Computed values

- Al₂PdIr₃NiZr₂KSbAs (space group R3m, rhombohedral), Heᵢ: r2SCAN (remark: in a cell of 36 atoms) binding energy of one added He atom -0.31 eV, volume that one added He atom takes up 4.0 Å³
- Sc3WRe5 (space group P63/mcm), (10-12) surface: r2SCAN surface energy 2.9 J/m2
- hexagonal SnNi₃, (0001) facet, slab: large: the study of adsorption in BEEF-vdW (on RPBE's structures) spread of the adsorption energy of H over BEEF-vdW's ensemble 0.09 eV, spread of the adsorption energy of S over BEEF-vdW's ensemble 0.18 eV, spread of the adsorption energy of H less that of S over BEEF-vdW's ensemble 0.12 eV
- Sc2Te3 (space group R-3m): r2SCAN+rVV10 formation energy -1.4 eV/atom
- Ga₂Cu₂Ca₂Ba₂O₆SeS (space group Pmma, orthorhombic): r2SCAN magnetic moment 0.0 μB/atom
- CaSr₂F₆ (space group P-3m1, trigonal): r2SCAN+rVV10 formation energy -4.3 eV/atom
- Al₇ZnAs₈ (space group F-43m, cubic), (3 3 1) facet: r2SCAN surface energy 0.9 J/m2
- Sm2HfN3 (space group Fddd): r2SCAN formation energy -1.8 eV/atom
- Mg5In4Ga4Se17 (space group I-4): HSE06 calculated least direct gap 2.36 eV, calculated band gap with spin-orbit coupling 2.24 eV
- Pd₃NiSi₄ (space group Pm, monoclinic): r2SCAN magnetic moment 0.0 μB/atom
- W₅N₈ (space group P6₃/mmc, hexagonal): r2SCAN volume 11 Å³/atom
- Nb₂InSrO₆ (space group Fm-3m, cubic): r2SCAN bulk modulus 193 GPa
- PaLuO₄ (space group Pmmn, orthorhombic): r2SCAN magnetic moment 0.0 μB/atom
- Al₃ZnCuNa₂Si₂ (space group Imm2, orthorhombic), (0 0 1) facet: r2SCAN surface energy 0.3 J/m2
- TaMoC2 (space group P63/mmc): PBEsol volume 10 Å³/atom
- AlPt₈Pd₄Ni (space group R-3m, rhombohedral), (0001) facet: r2SCAN (remark: on (0001), next to Pd) barrier to splitting adsorbed H2O in r2SCAN 1.13 eV, barrier to splitting gaseous H2O in r2SCAN 0.75 eV, energy of H2O's fragments side by side in r2SCAN 0.23 eV, transition-state energy for splitting H2O in r2SCAN 0.75 eV
- CuNa₂SbS₄ (space group I-4, tetragonal): HSE06 volume 25 Å³/atom
- Na2Ni2Mo3O12 (space group P212121): r2SCAN+U (remark: the magnetic order is undecided) magnetic moment 0.0 μB/atom
- RuPSe (space group P2₁/c, monoclinic), (1 0 0) facet: r2SCAN surface energy 0.8 J/m2
- LaTl₃O₃ (space group C2/m, monoclinic): r2SCAN+rVV10 formation energy -1.7 eV/atom
- AlBe₇AsTe₇ (space group Pmm2, orthorhombic), carriers: holes: HSE06 with spin-orbit coupling where it matters, at 300 K density-of-states mass of the holes in HSE06 0.57 mₑ
- Ga₃Pt₂ (space group P-3m1, trigonal), (01-13) facet: r2SCAN surface energy 0.9 J/m2
- GaRu₃ (space group Pmma, orthorhombic): LDA volume 13 Å³/atom
- ScAg12 (space group Im-3): r2SCAN magnetic moment 0.0 μB/atom
- Bi₃Sb₂Cl₁₅ (space group Cc, monoclinic): r2SCAN+rVV10 magnetic moment 0.0 μB/atom
- Al2GeSe (space group I-42d): HSE06+D3 calculated band gap 1.7 eV
- Ru₂RbO₆ (space group Fd-3m, cubic): r2SCAN largest atomic moment 1.04 μB, magnetisation 0.00 T, size of the spin polarisation at Fermi level 0.00 %, lead of parallel spins over the best other order -52 meV per magnetic atom
- Re3B4 (space group P-3m1), (10-10) surface: r2SCAN surface energy 3.5 J/m2
- Sc3TiAs4 (space group Cmmm): r2SCAN formation energy -1.4 eV/atom
- Pb₃La₂Sr₃ (space group P6₃/mcm, hexagonal): r2SCAN density 6.33 g/cm³, energy above competing phases 43 meV/atom, cohesive energy 3.44 eV/atom, states at Fermi level 0.17 per eV per atom
- Y₃KTe₄ (space group R-3m, rhombohedral): r2SCAN+rVV10 shear modulus 21 GPa, Young's modulus 55 GPa
- Nd₃Si₆N₁₁ (space group P4bm, tetragonal): HSEsol volume 12 Å³/atom